cesium magnesium tribromide (CsMgBr3) in P63/mmc was studied in r2SCAN meta-GGA, where its lowest optical-branch frequency at the BZ center (negative for an imaginary mode) equals 33.21 1/cm.